DFT results

We ran PBE0-D3(BJ)//ωB97X-D3(BJ) on the reaction HfO(g) → Hf(g) + O(g) (remark: not checked against measurements; includes a large, rough spin-orbit shift; an atom's spin-orbit lowering may be too small) and found that its BDE at 0 K is 8.16 eV.
We ran B2GP-PLYP-D3(BJ)//ωB97X-D3(BJ) on the gas-phase dissociation MgCl(NHtBu) → MgCl + NHtBu (remark: not checked against measurements) and found that its BDE at 0 K is 3.27 eV.
When the splitting of a free MoBr2(CO)3 molecule into neutral MoBr(CO)3 and Br fragments is calculated with r2SCAN-D4//ωB97X-D3(BJ) (remark: not checked against measurements; a ground state's spin is unsure), the BDE at 0 K is 2.63 eV.
When the splitting of a free Ge(O)H2 molecule into neutral Ge(O)H and H fragments is calculated with PBE0-D3(BJ)//ωB97X-D3(BJ) (remark: not checked against measurements), the BDE at 0 K is 2.77 eV.